ZnGaBi (space group F-43m), neutral Zn vacancy, 24-atom cell, from the pure elements by optB88-vdW (remark: doubtful) => formation energy 0.27 eV
La2SnO5 (space group Pbam) by DFT (LDA) (remark: doubtful: it includes the strain energy of another functional's geometry) => formation energy -3.16 eV per atom